Simulation summary

1. KGeBr3 [P2_13]: DFT-r2SCAN net moment 0.0 μB per atom
2. Mg2MnGa3 [Cmcm]: DFT-r2SCAN net moment 0.0 μB per atom
3. Mg6Y2S9 [P-31m]: DFT-PBE net moment 0.0 μB per atom
4. Rb5Pd2Cl9 [P2/m]: r²SCAN+rVV10 net moment 0.0 μB per atom
5. Sn2Tl2S5 [C2/c]: r²SCAN+rVV10 net moment 0.0 μB per atom
6. tetragonal YLiO2: DFT-r2SCAN net moment 0.0 μB per atom
7. TaPbSe2 [P-6m2]: DFT-r2SCAN net moment 0.0 μB per atom
8. MoLiN2 [R3m]: DFT-PBEsol net moment 0.0 μB per atom
9. Pt4SrRb [Cmmm]: DFT (LDA) net moment 0.0 μB per atom
10. Tl6Sm7Si2 [Cmmm]: DFT-r2SCAN (remark: 4f moments left out) net moment 0.0 μB per atom
11. NiH [Pm-3m]: DFT-PBE net moment 0.1 μB per atom
12. FeVO4 [P21/c]: r²SCAN+U net moment 0.0 μB per atom